hydroxylated wurtzite ZnO(10-10), with 3.0 terminal OH, 3.0 bridging OH and 3.0 H2O per nm², F atom (in F6Mo; bonded to Mo, and to Zn of the surface; one of 3 alike) of reacted MoF6 (turned into F6MoO (with O from the slab, on Zn)), coverage 0.75 per nm²
functional: PBEsol ΔSCF on r²SCAN+rVV10 geometries
remark: not checked against measurements; other products may be lower
F 1s XPS chemical shift referenced to the F atom bonded to Mo in the free MoF6 molecule: -4.21 eV

amorphous InGaZnO4, reaction Zn-O + HCl → Zn-Cl + H-O of one molecule with one Zn-O bond, at one 1.92 Å bond picked for a low transition state, with the attacked Zn bonded to 4 O, and the leaving O to 2 Ga and 1 Zn at angles of 122° and 123° to the bond, before the molecule comes
functional: r²SCAN+rVV10
remark: a learned potential made the glass
Bader charge on the attacked Zn atom: 1.31 e
Bader charge of the leaving oxygen: -1.29 e

LaAlO3 glass, reaction La-O + HBr → La-Br + H-O of one molecule with one La-O bond, mean over 3 typical bonds
functional: rev-vdW-DF2 on r²SCAN+rVV10 geometries
remark: the same calculation in r2SCAN+rVV10 missed its lab check on reaction energies; a learned potential made the glass; the search is unsure in glasses with a metal; at some sites the attacked bond doesn't fully break; at some sites it includes a lasting rearrangement of the glass
product-state energy with the free molecule plus empty glass as the zero of energy (negative = more stable): 0.68 eV

monoclinic HfO2(010) between TiN(001) electrodes with 3.7 more O per nm², O atom (bonded to 3 Hf at 2.01 to 2.15 Å; 2.7 Å from the defect's centre; 4.3 Å into the monoclinic HfO2(010) from the electrode's outer plane) at N on O's site (2.1 Å into the monoclinic HfO2(010) from the electrode's outer plane) in a stack
functional: LAK ΔSCF on r²SCAN geometries
remark: atoms' shifts narrowly missed their lab check; one small model of the interface; the oxide's binding energies are probably too high
O 1s core-electron binding energy (CEBE) from the Fermi level, with one-line calibration to experiment: 530.45 eV

hydroxylated β-Ga2O3(010) (5.8 terminal OH nm⁻², 5.8 bridging OH nm⁻²), reaction O-H* + Sn(NMe2)4 → O-Sn(NMe2)3* + HNMe2 (first ligand exchange), 1.37 nm² cell
functional: r²SCAN+rVV10
ZPE contribution to E_a (from the adsorbed state): -0.08 eV
zero-point correction to E_TS − E(separated reactants): -0.06 eV
ZPE correction to the pre-reaction adsorption energy: 0.02 eV
ΔE_ZPE of reaction, separated products minus separated reactants: 0.01 eV

gas-phase oxidative addition Ru(PhEt) + PH3 → RuH(PhEt)(PH2), PhEt: ethylbenzene
functional: collision theory for hard spheres 5 Å across
remark: not checked against measurements; no saddle was found, and the real rate may be far lower; one step's saddle wasn't found in DFT; needs a change of spin, so may be far slower; may be far slower at low pressure
log10 k (upper bound, k in cm³ molecule⁻¹ s⁻¹, triplet path, high-pressure limit, 100 °C): -9.4
log10 k (upper bound, k in cm³ molecule⁻¹ s⁻¹, triplet path, high-pressure limit, 200 °C): -9.3
log10 k (upper bound, k in cm³ molecule⁻¹ s⁻¹, triplet path, high-pressure limit, 300 °C): -9.3
log10 k (upper bound, k in cm³ molecule⁻¹ s⁻¹, triplet path, high-pressure limit, 400 °C): -9.3

Mo(111) with one Mo atom 2.5 Å below the surface replaced by Rh
functional: r²SCAN+rVV10 on rescaled rev-vdW-DF2 geometries
remark: the same calculation in rev-vdW-DF2 missed its lab check on pure metals
Rh-for-Mo substitution energy vs. solid rhodium and molybdenum: 0.70 eV
segregation energy E_seg with respect to the same type of site at a depth of 5.2 Å (negative if this site is favoured): -0.01 eV

α-cristobalite SiO2 (101) with silanol number α_OH = 4.9 nm⁻² (single silanols), surface O atom (bonded to H and Si, and to Sr of the adsorbate; 0.1 Å above the adsorbate-free surface's top heavy atom) beside intact adsorbed Sr(C5Me5)2, coverage 0.61 per nm²
functional: r²SCAN on r²SCAN+rVV10 geometries
remark: at best metastable, as a reacted form is lower
ground-state q_Bader(O): -1.48 e
Q_Bader of O (final state, incl. core-hole charge): -0.89 e

reaction Ru(Me-amd)2(CO)2* → Ru(Me-amd)2(CO)* + CO* on Ru(10-15) precovered with 5.9 Si per nm², 1.69 nm² cell, Me-amd: N,N'-dimethylacetamidinate
functional: harmonic transition-state theory on optB88-vdW//rev-vdW-DF2
remark: the same calculation in rev-vdW-DF2 missed its lab check on clean surfaces' barriers; no saddle, as the path falls straight to the products; may be too fast, as any rise to the separated fragments isn't counted
log10 γ at 300 °C, γ = reaction probability per gas-surface collision: 0.0

(01-12) surface of GaF3 with one extra GaF3 unit, reaction Ga* + 3 F* + 3 HBr(g) → GaBr3(g) + 3 HF(g) at the added Ga atom (originally bonded to 6 F), 2.01 nm² cell
functional: rev-vdW-DF2//r²SCAN+rVV10
remark: r2SCAN+rVV10 missed its lab check on which materials etch
ΔE_overall per atom removed: 0.63 eV

amorphous Ga-Zn-O with Ga:Zn = 2:1, O vacancy (charge +1)
functional: r2SCAN
remark: not checked against measurements; a learned potential made the glass; such forms are almost never the stable ones; some sites may ionize in a larger cell
standard deviation σ of the entire electron paramagnetic resonance spectrum due to indium, gallium and hydrogen hyperfine splittings, mean of 33 sites: 80.8 mT
smallest overall electron spin resonance rms line width due to In, Ga and H hyperfine structure among 33 sites: 4.7 mT
second-moment width √M_2 of the whole EPR spectrum from In, Ga and H hyperfine couplings (highest of 33 sites): 134.1 mT
1σ spread of ΔB_rms for the full ESR pattern from In, Ga and H hyperfine splittings (33 sites): 30.3 mT

zinc-blende InAs (space group F-43m), Sn on As's site, charge +1, 2 unpaired electrons, no free-carrier scattering, 1e20 defects/cm³
functional: HSE06 (partly with r²SCAN force constants) + T-matrix and Boltzmann transport
remark: the same calculation in r2SCAN missed its lab check on dopants that give free carriers; the defect's scattering is probably a little low; leaves out scattering by the defect's spin or reorientation; rough, as its electronic state depends on the k-points
decrease in the lattice contribution to the thermal conductivity at 300 K: 53 %
increase in thermal resistivity at 300 K: 42 m K/kW

amorphous In-Ga-Zn oxide (In:Ga:Zn = 1:3:6), O atom (neighbours Zn at 1.85 Å (which has 3 O), In at 2.07 Å (4 O), Zn at 2.16 Å (4 O), Zn at 2.18 Å (5 O); 3.18 Å from the defect) at an O vacancy holding one H (charge 0; as H on metal; the missing O was bonded to 2 Ga and 2 Zn; nearest metals Ga at 1.8 Å, Ga at 2.1 Å, Zn at 2.5 Å, Zn at 2.9 Å and Zn at 2.9 Å)
functional: LAK on r²SCAN geometries
remark: a learned potential made the glass; this form is never the stable one in HSE06
s contribution to the local spin moment in the PAW sphere: 0.005 electrons
on-site p spin magnetisation within the PAW radius: 0.080 electrons

HfI4 + SiH2Cl2 → HfHI3 + SiHCl2I (gas-phase ligand exchange)
functional: r²SCAN-D4//ωB97X-D3(BJ)
remark: not checked against measurements; the saddle lies below the separated products
ΔH‡ (298 K, singlet path, vs. separated reactants): 101.6 kJ mol⁻¹

ordered Hf0.5Zr0.5O2 (space group Pc), V_O–Ga_Hf center, polar orthorhombic phase, Hf and Zr in alternate (001) planes, charge 0, spin 1/2, on the O site with 2 Hf and 1 Zr at a mean 2.11 Å, about C1 symmetry, nucleus: Hf with 6 O at 2.00 to 2.23 Å, 3.97 Å from the atom with the most spin
functional: r²SCAN on HSE06 geometries
remark: this charge is never the stable one; the isotropic part lacks core polarization
isotropic component of the ¹⁷⁷Hf hyperfine tensor: 8.58 MHz
axial part (A∥ − A_iso)/2 of the ¹⁷⁷Hf hyperfine tensor: 2.06 MHz

RuSi (space group Pm-3m), Ta on Si's site, rich limits set by the pure elements or spontaneous vacancies, ignoring other compounds
functional: r2SCAN
remark: not checked against measurements; may not be converged with the cell's size
dissolution energy of Ta from bulk Ta (Ru-rich): 0.47 eV
dissolution energy of Ta from bulk Ta (Si-rich): 0.74 eV